Calculations on wadeite (ZrK2Si3O9) with DFT-r2SCAN yield an electron mass (in the ab plane) of 0.55 m_e and an electron mass (along c) of 0.58 m_e.
Calculations on Bi4CoFe3O12 (P1) with r2SCAN+U yield an electron mass (at 7° from [110]) of 5.7 m_e and an electron mass (at 7° from [1−10]) of 20 m_e.
Calculations on RaLi2GeS4 (I-42m) with DFT-r2SCAN yield an electron mass (in the ab plane) of 0.52 m_e and an electron mass (along c) of 0.42 m_e.
Calculations on CrF3 (C2/m) with r2SCAN+U+rVV10 yield an electron mass (along b) of 3.4 m_e, an electron mass (at 2° from a) of 3.9 m_e and an electron mass (at 2° from the normal to the ab plane) of 10 m_e.
Calculations on PdNa2IBr6 (P1) with r2SCAN+rVV10 yield an electron mass (at 4° from [101]) of 2.7 m_e, an electron mass (at 25° from [011]) of 6.3 m_e and an electron mass (at 23° from [11−1]) of 12 m_e.
Calculations on InHoBa3S6 (R-3c) with r2SCAN+rVV10 yield an electron mass (in the ab plane) of 1.2 m_e and an electron mass (along c) of 0.40 m_e.
With r2SCAN+rVV10, we obtain for ErSm2Rb3Te6 (C2/m) an electron mass (along a) of 0.42 m_e, an electron mass (along b) of 0.42 m_e and an electron mass (normal to the ab plane) of 0.72 m_e.
Calculations on CH3O4PZn (R-3) with r2SCAN+rVV10 yield an electron mass (in the ab plane) of 1.0 m_e and an electron mass (along c) of 1.2 m_e.
Calculations on Ag8SiTe6 (Pmn2_1) with r2SCAN+rVV10 yield an electron mass (along c) of 0.27 m_e, an electron mass (along b) of 0.29 m_e and an electron mass (along a) of 0.31 m_e.
With DFT-r2SCAN, we obtain for Ca4SrS5 (C2/m) an electron mass (at 22° from the normal to the ab plane) of 0.44 m_e and an electron mass (across that direction) of 0.43 m_e.
With r2SCAN+rVV10, we obtain for AgTeF5 (Pnma) an electron mass (along a) of 1.0 m_e, an electron mass (along c) of 1.1 m_e and an electron mass (along b) of 1.4 m_e.
Calculations on CaP4 (P21/c) with DFT-r2SCAN yield an electron mass (at 17° from [101]) of 0.36 m_e, an electron mass (along b) of 1.6 m_e and an electron mass (along [10−1]) of 3.2 m_e.
With r2SCAN+rVV10, we obtain for EuCaBr4 (P2/m) an electron mass (along b) of 0.58 m_e, an electron mass (along c) of 0.73 m_e and an electron mass (along a) of 1.7 m_e.
Calculations on TeSe2 (R-3m) with r2SCAN+rVV10 yield an electron mass (in the ab plane) of 0.12 m_e and an electron mass (along c) of 0.42 m_e.
Calculations on Ti4Sr3RaO12 (P4/mmm) with DFT-r2SCAN yield an electron mass (in the ab plane) of 0.69 m_e and an electron mass (along c) of 0.81 m_e.
Calculations on MgBr2 (R-3m) with r2SCAN+rVV10 yield an electron mass (in the ab plane) of 0.28 m_e and an electron mass (along c) of 0.34 m_e.
Calculations on Na4CuAgP2 (C2/m) with DFT-r2SCAN yield an electron mass (at 5° from c) of 0.13 m_e, an electron mass (at 5° from the normal to the bc plane) of 0.90 m_e and an electron mass (along b) of 0.98 m_e.
With r2SCAN+rVV10, we obtain for SrCsAsCl6 (P312) an electron mass (in the ab plane) of 2.3 m_e and an electron mass (along c) of 1.4 m_e.
With DFT-r2SCAN, we obtain for Al2SrP2 (P6_3/mmc) an electron mass (in the ab plane) of 0.26 m_e and an electron mass (along c) of 3.8 m_e.
With r2SCAN+rVV10, we obtain for C15H14N2O4 (C2/c) an electron mass (along b) of 2.2 m_e, an electron mass (at 16° from a) of 11 m_e and an electron mass (at 16° from the normal to the ab plane) of 25 m_e.
Calculations on TcI2Cl2 (Immm) with r2SCAN+rVV10 yield an electron mass (along a) of 1.3 m_e, an electron mass (along c) of 18 m_e and an electron mass (along b) of 24 m_e.
With DFT-r2SCAN, we obtain for Cr12Ga2Zn3Se24 (I-4m2) an electron mass (in the ab plane) of 0.23 m_e and an electron mass (along c) of 0.24 m_e.
Calculations on MOF-76 (C9H3DyO6) with r2SCAN+rVV10 yield an electron mass (in the ab plane) of 19 m_e and an electron mass (along c) of 8.9 m_e.
Calculations on Mg9Si5 (R-3c) with DFT-r2SCAN yield an electron mass (in the ab plane) of 0.34 m_e and an electron mass (along c) of 0.28 m_e.
Calculations on SnLi2Cl6 (P-31m) with r2SCAN+rVV10 yield an electron mass (in the ab plane) of 0.97 m_e and an electron mass (along c) of 0.77 m_e.
With r2SCAN+rVV10, we obtain for CaCe2I6 (C2/m) an electron mass (along b) of 12 m_e.
With DFT-r2SCAN, we obtain for Ag6ClF5 (C2/m) an electron mass (at 8° from the normal to the ab plane) of 0.36 m_e, an electron mass (along b) of 0.39 m_e and an electron mass (at 8° from a) of 0.41 m_e.
With r2SCAN+rVV10, we obtain for MgSb4Te7 (P-3m1) an electron mass (in the ab plane) of 0.38 m_e and an electron mass (along c) of 1.2 m_e.
Calculations on AlAsS4 (I-4) with r2SCAN+rVV10 yield an electron mass (in the ab plane) of 0.82 m_e and an electron mass (along c) of 0.54 m_e.
Calculations on CsRe3Se4Br2 (P21/c) with r2SCAN+rVV10 yield an electron mass (at 7° from a) of 0.62 m_e and an electron mass (at 7° from the normal to the ab plane) of 1.2 m_e.
Calculations on TbCsTe2 (P6_3/mmc) with r2SCAN+rVV10 yield an electron mass (in the ab plane) of 0.43 m_e and an electron mass (along c) of 0.58 m_e.
Calculations on K2AtF (P4/nmm) with r2SCAN+rVV10 yield an electron mass (in the ab plane) of 0.32 m_e and an electron mass (along c) of 0.42 m_e.